Relaxed structures from a DFT study of these cases:
- N on Si's site with added H near the interface of pseudomorphic Si0.5Ge0.5 on Si(001)
- N on Si's site near the interface of pseudomorphic Si0.5Ge0.5 on Si(001)

They can include metastable forms and reference structures, such as a clean host or a free molecule. Learned potentials proposed many of the starting structures, and made any amorphous part.

A periodic cell (Ge60HSi180, charge -1), relaxed in r2SCAN:
241
Lattice="12.174 0 0 0 12.174 0 0 0 33.1968" pbc="T T T"
Ge 7.914 0.584 0.705
Si 11.592 1.796 0.701
Si 6.682 4.253 0.692
Ge 10.362 5.457 0.697
Ge 1.839 6.659 0.736
Si 5.473 7.954 0.705
Ge 9.123 9.154 0.717
Ge 0.632 10.298 0.718
Si 4.272 11.562 0.741
Si 3.05 3.008 0.752
Ge 0.026 0.004 2.133
Si 3.657 1.196 2.128
Ge 7.257 2.441 2.125
Ge 11.008 3.613 2.122
Si 2.419 4.805 2.127
Ge 6.081 6.099 2.068
Ge 9.79 7.309 2.146
Si 1.232 8.486 2.14
Si 4.897 9.753 2.109
Si 8.485 10.953 2.141
Si 1.866 0.605 3.528
Si 5.45 1.784 3.53
Ge 9.132 3.035 3.536
Si 0.634 4.248 3.538
Ge 4.234 5.469 3.511
Ge 7.903 6.724 3.54
Si 11.638 7.873 3.532
Ge 3.061 9.143 3.521
Si 6.686 10.357 3.522
Ge 10.319 11.547 3.526
Si 0.026 6.058 4.898
Si 3.65 7.299 4.91
Si 7.288 8.557 4.906
Ge 10.994 9.692 4.919
Si 2.469 10.996 4.916
Si 6.084 12.165 4.911
Ge 9.727 1.205 5.002
Ge 1.229 2.419 4.955
Ge 4.865 3.613 4.951
Ge 8.5 4.867 4.973
Si 7.851 0.613 6.334
Ge 1.845 6.658 6.318
Ge 5.475 7.902 6.296
Ge 9.121 9.086 6.33
Ge 0.646 10.416 6.341
Si 4.268 11.594 6.285
Si 11.578 1.813 6.381
Si 3.04 3.053 6.372
Si 6.687 4.217 6.359
Ge 10.395 5.476 6.354
Ge 3.659 1.213 7.748
Si 7.263 2.413 7.721
Si 10.991 3.625 7.729
Si 2.463 4.848 7.75
Ge 1.204 8.521 7.74
Ge 4.853 9.776 7.704
Ge 8.55 10.986 7.727
Si 0.009 0.037 7.787
Ge 6.083 6.05 7.755
Si 9.719 7.278 7.762
Si 5.484 1.866 9.147
Ge 9.128 3.018 9.079
Si 4.245 5.446 9.149
Si 7.92 6.695 9.124
Si 10.381 11.551 9.141
Si 1.82 0.623 9.161
Ge 0.627 4.242 9.157
Ge 11.526 7.905 9.18
Ge 3.034 9.155 9.179
Ge 6.699 10.37 9.15
Ge 9.736 1.185 10.547
Si 4.833 3.644 10.533
Ge 8.514 4.873 10.514
Si 10.916 9.757 10.549
Si 2.402 11.002 10.534
Ge 6.106 0.065 10.573
Si 1.263 2.42 10.569
Si 0.033 6.08 10.559
Ge 3.66 7.266 10.577
Ge 7.312 8.5 10.562
Ge 6.665 4.227 11.948
Ge 10.369 5.498 11.939
Ge 0.584 10.372 11.931
Ge 4.213 11.61 11.947
Si 7.933 0.625 12.002
Ge 11.601 1.813 11.964
Si 3.049 3.056 11.953
Si 1.82 6.644 11.96
Si 5.488 7.891 11.962
Si 9.123 9.19 11.95
Si 3.642 1.266 13.344
Ge 1.216 8.491 13.33
Ge 4.883 9.733 13.331
Si 8.556 10.987 13.348
Si 7.329 2.43 13.368
Ge 10.955 3.662 13.4
Si 2.431 4.856 13.355
Ge 6.056 6.086 13.401
Ge 9.691 7.35 13.354
Si 12.155 12.161 13.379
Ge 1.823 0.626 14.733
Si 0.632 4.284 14.749
Si 10.351 11.568 14.747
Ge 5.475 1.844 14.762
Si 9.095 3.074 14.766
Si 4.211 5.463 14.781
Si 7.905 6.678 14.775
Ge 11.54 7.957 14.791
Ge 3.059 9.088 14.782
Ge 6.729 10.39 14.758
Ge 9.718 1.229 16.145
Si 8.513 4.878 16.147
Si 6.074 0.018 16.178
Ge 1.214 2.477 16.179
Si 4.86 3.684 16.163
Ge 0.006 6.079 16.18
Si 3.65 7.261 16.185
Ge 7.31 8.505 16.177
Si 10.938 9.795 16.174
Ge 2.436 10.961 16.19
Si 7.877 0.619 17.545
Si 6.689 4.289 17.517
Si 10.316 5.47 17.545
Si 11.547 1.846 17.561
Si 3.072 3.071 17.557
Si 1.841 6.708 17.572
Si 5.45 7.906 17.553
Si 9.148 9.153 17.555
Si 0.574 10.366 17.559
Si 4.282 11.584 17.562
Si 12.159 0.022 18.913
Si 3.656 1.238 18.909
Si 7.294 2.466 18.888
Si 10.938 3.664 18.921
Si 2.44 4.88 18.925
Si 6.083 6.095 18.91
Si 9.739 7.312 18.904
Si 1.204 8.539 18.91
Si 4.861 9.744 18.907
Si 8.499 10.973 18.901
Si 1.821 0.629 20.262
Si 5.481 1.863 20.257
Si 9.111 3.058 20.274
Si 0.601 4.272 20.271
Si 4.263 5.492 20.281
Si 7.909 6.712 20.267
Si 11.558 7.918 20.271
Si 3.03 9.153 20.266
Si 6.686 10.354 20.269
Si 10.318 11.592 20.256
Si 6.092 0.033 21.602
Si 9.723 1.232 21.633
Si 1.211 2.447 21.635
Si 4.868 3.671 21.643
Si 8.514 4.886 21.633
Si 12.17 6.096 21.636
Si 3.645 7.324 21.629
Si 7.296 8.531 21.636
Si 10.921 9.761 21.6
Si 2.425 10.98 21.626
Si 7.905 0.614 22.994
Si 11.553 1.841 22.991
Si 3.039 3.062 22.998
Si 6.694 4.272 23.003
Si 10.344 5.488 22.996
Si 1.827 6.706 22.991
Si 5.468 7.917 22.996
Si 9.122 9.138 22.994
Si 0.568 10.384 22.952
Si 4.264 11.614 22.958
Si 1.145 8.552 24.286
Si 4.902 9.8 24.29
Si 12.162 0.015 24.351
Si 3.648 1.235 24.352
Si 7.305 2.438 24.36
Si 10.95 3.665 24.359
Si 2.426 4.884 24.36
Si 6.088 6.099 24.364
Si 9.738 7.312 24.359
Si 8.512 10.961 24.358
Si 2.921 9.47 25.452
Si 1.809 0.659 25.708
Si 5.488 1.798 25.715
Si 9.132 3.04 25.724
Si 0.598 4.284 25.719
Si 4.288 5.394 25.712
Si 7.92 6.686 25.725
Si 11.559 7.927 25.727
Si 6.694 10.336 25.726
Si 10.339 11.573 25.717
H 3.346 8.217 26.395
Si 9.739 1.217 27.085
Si 1.207 2.467 27.086
Si 4.886 3.603 27.094
Si 8.528 4.858 27.091
Si -0.001 6.1 27.081
Si 7.309 8.507 27.079
Si 10.948 9.748 27.084
Si 2.407 11.041 27.086
Si 6.095 12.154 27.083
Si 3.769 6.968 27.34
Si 7.915 0.595 28.445
Si 11.569 1.825 28.445
Si 3.047 3.03 28.45
Si 10.356 5.469 28.45
Si 9.128 9.123 28.449
Si 0.61 10.343 28.437
Si 4.267 11.553 28.44
Si 6.705 4.241 28.455
Si 1.794 6.643 28.513
Si 5.545 7.878 28.511
Si 3.653 1.2 29.804
Si 7.309 2.414 29.818
Si 10.964 3.643 29.815
Si 2.437 4.829 29.843
Si 6.118 6.047 29.848
Si 9.741 7.292 29.811
Si 1.229 8.529 29.807
Si 4.868 9.725 29.8
Si 8.522 10.95 29.81
Si 0.016 12.169 29.805
Si 1.841 0.589 31.181
Si 5.47 1.815 31.175
Si 9.14 3.023 31.174
Si 0.616 4.221 31.196
Si 4.269 5.461 31.191
Si 7.934 6.672 31.2
Si 11.571 7.906 31.157
Si 3.057 9.119 31.174
Si 6.691 10.337 31.164
Si 10.361 11.559 31.16
Si 9.774 1.205 32.531
Si 8.51 4.832 32.538
Si 0.014 6.077 32.503
Si 3.677 7.302 32.54
Si 7.288 8.511 32.526
Si 10.964 9.733 32.509
Si 2.477 10.944 32.543
Si 6.061 12.152 32.526
Si 1.239 2.405 32.562
Si 4.854 3.63 32.557

A periodic cell (Ge60HSi180, net moment 1 μB), relaxed in r2SCAN:
241
Lattice="12.174 0 0 0 12.174 0 0 0 33.1968" pbc="T T T"
Ge 7.89 0.595 0.718
Si 11.573 1.808 0.701
Si 3.034 3.019 0.749
Si 6.663 4.262 0.691
Ge 10.331 5.467 0.688
Ge 1.822 6.667 0.735
Si 5.454 7.961 0.706
Ge 9.103 9.158 0.723
Ge 0.614 10.308 0.72
Si 4.255 11.569 0.744
Ge 0.013 0.014 2.134
Si 3.643 1.205 2.128
Ge 7.237 2.453 2.129
Ge 10.986 3.625 2.117
Si 2.405 4.814 2.128
Ge 6.066 6.107 2.069
Ge 9.774 7.313 2.147
Si 1.218 8.494 2.14
Si 4.883 9.76 2.112
Si 8.469 10.959 2.144
Si 1.854 0.612 3.528
Si 5.434 1.791 3.533
Ge 9.117 3.04 3.536
Si 0.617 4.256 3.533
Ge 4.221 5.474 3.513
Ge 7.889 6.727 3.541
Si 11.626 7.877 3.531
Ge 3.048 9.147 3.522
Si 6.672 10.36 3.525
Ge 10.307 11.552 3.525
Si 0.017 6.064 4.899
Si 3.641 7.305 4.911
Si 7.279 8.561 4.907
Ge 10.985 9.698 4.918
Si 2.46 11.002 4.915
Si 6.074 12.171 4.911
Ge 9.717 1.21 5.001
Ge 1.217 2.426 4.952
Ge 4.855 3.62 4.954
Ge 8.49 4.871 4.974
Si 7.844 0.616 6.335
Ge 1.838 6.66 6.318
Ge 5.468 7.903 6.297
Ge 9.115 9.089 6.33
Ge 0.639 10.418 6.34
Si 4.26 11.596 6.285
Si 11.57 1.816 6.38
Si 3.03 3.056 6.371
Si 6.68 4.219 6.36
Ge 10.388 5.477 6.354
Ge 3.655 1.216 7.747
Si 7.26 2.415 7.721
Si 10.988 3.627 7.729
Ge 1.201 8.524 7.74
Ge 4.85 9.778 7.704
Ge 8.547 10.988 7.726
Si 0.005 0.039 7.786
Si 2.46 4.851 7.751
Ge 6.08 6.053 7.756
Si 9.717 7.279 7.761
Si 5.482 1.865 9.146
Ge 9.127 3.017 9.079
Si 7.919 6.694 9.124
Ge 6.698 10.369 9.15
Si 10.379 11.551 9.139
Si 1.818 0.622 9.16
Ge 0.626 4.241 9.157
Si 4.244 5.445 9.15
Ge 11.525 7.905 9.179
Ge 3.033 9.154 9.178
Ge 9.738 1.185 10.547
Si 4.837 3.642 10.533
Ge 8.516 4.872 10.514
Si 10.918 9.757 10.549
Si 2.405 11.001 10.533
Ge 6.109 0.063 10.572
Si 1.267 2.419 10.568
Si 0.036 6.08 10.558
Ge 3.663 7.266 10.576
Ge 7.315 8.5 10.561
Ge 6.67 4.224 11.948
Ge 10.374 5.495 11.938
Si 9.128 9.188 11.95
Ge 0.589 10.368 11.929
Ge 4.218 11.605 11.946
Si 7.937 0.622 12.001
Ge 11.606 1.809 11.962
Si 3.056 3.05 11.951
Si 1.825 6.64 11.959
Si 5.493 7.887 11.961
Si 3.652 1.261 13.346
Ge 1.225 8.489 13.329
Ge 4.892 9.73 13.331
Si 8.564 10.984 13.348
Si 7.337 2.427 13.368
Ge 10.964 3.658 13.398
Si 2.443 4.851 13.352
Ge 6.065 6.082 13.4
Ge 9.7 7.347 13.351
Si 12.164 12.157 13.377
Ge 1.833 0.619 14.733
Si 0.646 4.275 14.744
Si 10.362 11.562 14.745
Ge 5.487 1.835 14.765
Si 9.107 3.068 14.765
Si 4.221 5.456 14.781
Si 7.916 6.673 14.772
Ge 11.55 7.951 14.788
Ge 3.069 9.081 14.781
Ge 6.739 10.383 14.758
Ge 9.734 1.224 16.145
Si 8.528 4.875 16.146
Si 6.091 0.009 16.182
Ge 1.226 2.47 16.179
Si 4.872 3.675 16.164
Ge 0.027 6.071 16.171
Si 3.664 7.254 16.183
Ge 7.325 8.499 16.177
Si 10.953 9.79 16.172
Ge 2.45 10.954 16.188
Si 7.9 0.608 17.547
Si 6.704 4.284 17.512
Si 10.342 5.459 17.534
Si 11.563 1.836 17.563
Si 3.084 3.06 17.558
Si 1.857 6.699 17.569
Si 5.466 7.897 17.551
Si 9.166 9.145 17.552
Si 0.59 10.358 17.558
Si 4.295 11.575 17.561
Si 0.003 0.01 18.918
Si 3.672 1.227 18.913
Si 7.315 2.461 18.878
Si 10.954 3.657 18.918
Si 2.454 4.873 18.925
Si 6.1 6.086 18.908
Si 9.774 7.3 18.885
Si 1.222 8.529 18.909
Si 4.881 9.736 18.905
Si 8.529 10.962 18.906
Si 5.503 1.861 20.248
Si 7.95 6.691 20.237
Si 1.837 0.616 20.271
Si 9.128 3.049 20.27
Si 0.616 4.264 20.273
Si 4.277 5.483 20.283
Si 11.581 7.907 20.273
Si 3.05 9.142 20.266
Si 6.708 10.346 20.263
Si 10.35 11.572 20.277
Si 6.121 0.034 21.591
Si 9.743 1.226 21.635
Si 1.223 2.437 21.635
Si 4.879 3.658 21.643
Si 8.527 4.876 21.63
Si 0.008 6.086 21.64
Si 3.653 7.316 21.63
Si 7.351 8.512 21.596
Si 10.967 9.738 21.629
Si 2.442 10.958 21.632
Si 5.536 7.876 22.931
Si 4.288 11.634 22.929
Si 7.923 0.616 22.995
Si 11.57 1.831 22.995
Si 3.047 3.046 22.998
Si 6.703 4.268 23
Si 10.349 5.477 22.997
Si 1.834 6.693 23.002
Si 9.143 9.129 22.995
Si 0.615 10.357 22.998
Si 5.209 9.852 24.097
Si 0.013 0.009 24.359
Si 3.663 1.223 24.363
Si 7.311 2.439 24.358
Si 10.954 3.652 24.362
Si 2.424 4.864 24.364
Si 6.076 6.085 24.367
Si 9.707 7.291 24.359
Si 1.129 8.495 24.352
Si 8.57 10.973 24.352
H 3.953 9.434 25.035
Si 1.831 0.615 25.717
Si 5.485 1.833 25.72
Si 9.131 3.041 25.726
Si 0.599 4.26 25.729
Si 4.245 5.472 25.721
Si 7.893 6.686 25.726
Si 11.512 7.896 25.736
Si 6.775 10.373 25.729
Si 10.375 11.576 25.729
Si 2.701 9.021 25.976
Si 6.076 0.002 27.08
Si 9.735 1.216 27.091
Si 1.211 2.434 27.087
Si 4.862 3.649 27.088
Si 8.51 4.862 27.09
Si 12.157 6.079 27.095
Si 3.617 7.239 27.148
Si 7.29 8.512 27.083
Si 10.94 9.739 27.093
Si 2.374 10.996 27.146
Si 7.9 0.605 28.446
Si 3.036 3.04 28.45
Si 5.462 7.91 28.446
Si 4.255 11.558 28.448
Si 11.559 1.824 28.454
Si 6.685 4.253 28.452
Si 10.332 5.47 28.456
Si 1.79 6.665 28.491
Si 9.108 9.131 28.453
Si 0.564 10.359 28.486
Si 12.15 0.011 29.841
Si 3.639 1.212 29.809
Si 7.286 2.424 29.816
Si 10.947 3.644 29.818
Si 2.417 4.845 29.839
Si 6.068 6.079 29.808
Si 9.718 7.3 29.811
Si 1.201 8.525 29.822
Si 4.853 9.73 29.805
Si 8.502 10.959 29.815
Si 1.823 0.601 31.188
Si 5.454 1.822 31.18
Si 9.117 3.031 31.172
Si 0.599 4.236 31.191
Si 4.248 5.473 31.186
Si 7.887 6.692 31.172
Si 11.545 7.913 31.168
Si 3.034 9.127 31.177
Si 6.671 10.345 31.167
Si 10.325 11.573 31.181
Si 9.744 1.22 32.546
Si 8.475 4.851 32.518
Si 12.167 6.085 32.507
Si 3.658 7.312 32.538
Si 7.267 8.519 32.527
Si 10.941 9.743 32.518
Si 2.459 10.953 32.545
Si 6.044 12.161 32.531
Si 1.221 2.421 32.559
Si 4.837 3.642 32.553

A periodic cell (Ge60HSi180, charge -1), relaxed in r2SCAN:
241
Lattice="12.174 0 0 0 12.174 0 0 0 33.1968" pbc="T T T"
Ge 7.907 0.59 0.698
Si 11.589 1.81 0.684
Si 3.045 3.016 0.736
Si 6.675 4.26 0.678
Ge 10.347 5.467 0.676
Ge 1.837 6.663 0.724
Si 5.466 7.959 0.692
Ge 9.118 9.156 0.708
Ge 0.63 10.304 0.706
Si 4.268 11.566 0.729
Ge 0.026 0.013 2.117
Si 3.654 1.202 2.115
Ge 7.25 2.447 2.114
Ge 10.996 3.622 2.105
Si 2.416 4.81 2.118
Ge 6.075 6.104 2.057
Ge 9.787 7.313 2.135
Si 1.23 8.491 2.128
Si 4.893 9.757 2.099
Si 8.481 10.956 2.13
Si 1.863 0.609 3.517
Si 5.444 1.787 3.521
Ge 9.126 3.037 3.524
Si 0.626 4.253 3.524
Ge 4.231 5.471 3.504
Ge 7.9 6.725 3.529
Si 11.637 7.876 3.522
Ge 3.058 9.144 3.512
Si 6.682 10.358 3.513
Ge 10.318 11.551 3.511
Ge 1.224 2.423 4.944
Ge 4.862 3.615 4.945
Si 0.024 6.061 4.891
Si 3.648 7.301 4.903
Si 7.286 8.558 4.898
Ge 10.992 9.697 4.909
Si 2.467 10.999 4.907
Si 6.08 12.168 4.902
Ge 9.724 1.207 4.992
Ge 8.496 4.868 4.965
Si 7.85 0.613 6.328
Ge 10.393 5.474 6.347
Ge 1.844 6.658 6.312
Ge 5.474 7.901 6.29
Ge 9.121 9.087 6.322
Ge 0.645 10.416 6.334
Si 4.266 11.593 6.279
Si 11.575 1.812 6.374
Si 3.036 3.053 6.364
Si 6.686 4.216 6.353
Ge 3.657 1.213 7.743
Si 7.263 2.411 7.716
Si 10.991 3.623 7.724
Si 2.463 4.847 7.746
Ge 1.204 8.521 7.735
Ge 4.852 9.774 7.699
Ge 8.549 10.985 7.722
Si 0.008 0.036 7.782
Ge 6.083 6.049 7.751
Si 9.72 7.276 7.756
Si 5.484 1.862 9.143
Ge 9.129 3.014 9.076
Si 4.246 5.441 9.147
Si 7.921 6.691 9.12
Ge 6.7 10.366 9.147
Si 10.381 11.547 9.137
Si 1.82 0.618 9.158
Ge 0.628 4.237 9.154
Ge 11.527 7.901 9.177
Ge 3.035 9.151 9.176
Ge 9.738 1.18 10.546
Si 4.835 3.639 10.532
Ge 8.516 4.868 10.513
Si 10.917 9.752 10.548
Si 2.404 10.997 10.533
Ge 6.108 0.06 10.572
Si 1.265 2.415 10.568
Si 0.035 6.075 10.557
Ge 3.662 7.262 10.575
Ge 7.314 8.495 10.559
Ge 6.667 4.22 11.948
Ge 10.372 5.49 11.94
Ge 0.587 10.364 11.931
Ge 4.216 11.602 11.948
Si 7.935 0.618 12.002
Ge 11.603 1.804 11.964
Si 3.053 3.047 11.954
Si 1.823 6.637 11.96
Si 5.492 7.883 11.962
Si 9.126 9.182 11.951
Si 3.648 1.257 13.35
Ge 1.22 8.483 13.333
Ge 4.888 9.726 13.334
Si 8.559 10.979 13.349
Si 7.331 2.422 13.37
Ge 10.958 3.652 13.402
Si 2.435 4.847 13.357
Ge 6.06 6.077 13.403
Ge 9.694 7.341 13.355
Si 12.159 12.152 13.38
Ge 1.827 0.615 14.738
Si 10.356 11.556 14.749
Ge 5.482 1.832 14.77
Si 9.098 3.063 14.769
Si 0.637 4.271 14.752
Si 4.216 5.452 14.785
Si 7.909 6.667 14.779
Ge 11.544 7.945 14.794
Ge 3.064 9.077 14.786
Ge 6.734 10.379 14.762
Ge 9.72 1.218 16.149
Si 6.084 0.003 16.188
Ge 1.22 2.466 16.186
Si 4.865 3.672 16.17
Si 8.515 4.868 16.156
Ge 0.011 6.066 16.184
Si 3.657 7.249 16.188
Ge 7.316 8.494 16.184
Si 10.946 9.784 16.178
Ge 2.443 10.95 16.195
Si 6.692 4.277 17.528
Si 7.889 0.601 17.559
Si 11.548 1.832 17.562
Si 3.077 3.058 17.566
Si 10.319 5.46 17.552
Si 1.847 6.691 17.573
Si 5.457 7.893 17.56
Si 9.158 9.139 17.561
Si 0.582 10.352 17.564
Si 4.288 11.569 17.571
Si 12.161 0.01 18.916
Si 3.663 1.223 18.921
Si 7.298 2.45 18.898
Si 10.94 3.65 18.923
Si 2.45 4.87 18.935
Si 6.088 6.084 18.924
Si 9.742 7.3 18.913
Si 1.216 8.52 18.913
Si 4.869 9.729 18.919
Si 8.516 10.952 18.919
Si 1.819 0.616 20.265
Si 5.487 1.845 20.276
Si 9.115 3.044 20.281
Si 0.605 4.256 20.27
Si 4.267 5.493 20.301
Si 7.91 6.713 20.284
Si 11.57 7.901 20.274
Si 3.04 9.123 20.277
Si 6.7 10.328 20.28
Si 10.341 11.566 20.28
Si 6.094 0.002 21.608
Si 9.728 1.216 21.643
Si 1.219 2.438 21.636
Si 4.87 3.66 21.649
Si 8.513 4.876 21.638
Si 0.005 6.079 21.637
Si 10.957 9.731 21.632
Si 2.427 10.958 21.612
Si 3.684 7.326 21.666
Si 7.269 8.512 21.67
Si 4.25 11.6 22.933
Si 7.907 0.598 23.002
Si 11.564 1.823 22.993
Si 3.041 3.048 23.005
Si 6.692 4.276 23.011
Si 10.347 5.474 22.996
Si 1.833 6.697 22.987
Si 9.129 9.119 22.987
Si 0.61 10.347 22.994
Si 5.439 8.03 23.087
Si 3.66 1.208 24.346
Si 6.069 6.122 24.34
Si 0.006 0.003 24.359
Si 7.305 2.436 24.356
Si 10.958 3.648 24.358
Si 2.434 4.876 24.354
Si 9.728 7.296 24.359
Si 1.196 8.503 24.352
Si 8.548 10.943 24.356
Si 4.786 9.989 24.545
H 4.348 11.3 25.526
Si 1.84 0.6 25.708
Si 5.484 1.807 25.709
Si 9.136 3.028 25.718
Si 0.612 4.26 25.716
Si 4.268 5.463 25.712
Si 7.903 6.674 25.713
Si 11.55 7.907 25.718
Si 2.992 9.081 25.74
Si 6.764 10.331 25.744
Si 10.361 11.562 25.719
Si 9.743 1.206 27.087
Si 1.223 2.427 27.069
Si 4.88 3.634 27.067
Si 8.522 4.853 27.076
Si 12.172 6.083 27.081
Si 3.64 7.271 27.078
Si 7.325 8.495 27.085
Si 10.958 9.735 27.087
Si 2.443 10.944 27.061
Si 6.091 12.154 27.065
Si 7.904 0.606 28.44
Si 11.575 1.82 28.437
Si 3.052 3.033 28.432
Si 6.697 4.245 28.44
Si 10.346 5.469 28.44
Si 5.473 7.9 28.425
Si 0.617 10.355 28.435
Si 4.265 11.551 28.423
Si 1.823 6.684 28.451
Si 9.134 9.121 28.451
Si 3.656 1.201 29.791
Si 7.307 2.423 29.81
Si 10.963 3.643 29.802
Si 2.44 4.856 29.802
Si 6.081 6.076 29.792
Si 9.739 7.293 29.807
Si 1.217 8.526 29.796
Si 4.869 9.728 29.785
Si 8.521 10.958 29.801
Si 0.007 12.169 29.804
Si 6.687 10.34 31.15
Si 1.839 0.598 31.167
Si 5.468 1.82 31.164
Si 9.135 3.033 31.163
Si 0.622 4.242 31.162
Si 4.263 5.47 31.168
Si 7.9 6.688 31.158
Si 11.569 7.908 31.153
Si 3.051 9.124 31.155
Si 10.354 11.567 31.154
Si 9.766 1.214 32.524
Si 1.238 2.423 32.537
Si 4.849 3.639 32.538
Si 8.49 4.85 32.51
Si 0.012 6.08 32.493
Si 3.67 7.31 32.521
Si 7.281 8.517 32.513
Si 10.958 9.739 32.501
Si 2.474 10.949 32.527
Si 6.058 12.157 32.513
